| Compound | Case | Method | Remark | C_Q (e²qQ/h) of ⁷¹Ga [MHz] |
|---|---|---|---|---|
| amorphous oxide of Ga and Zn in the atomic ratio 5:1 | Ga atom (bonded to 5 O; 3.98 Å from the defect) at an O vacancy (charge +2; the missing O was bonded to 2 Ga and 1 Zn; nearest metals Zn at 2.2 Å, Ga at 2.4 Å, Ga at 2.9 Å, Zn at 3.3 Å and Ga at 3.3 Å) | HSE06 on r2SCAN geometries | such values missed their lab check; a learned potential made the glass; includes a lasting rearrangement of the glass | 7.6 |
| amorphous In-Ga oxide (In:Ga = 1:5) | Ga atom (bonded to 5 O at 1.89 to 1.98 Å), defect-free, quenched sample 7 | HSE06 on r2SCAN geometries | such values missed their lab check; a learned potential made the glass | -17.3 |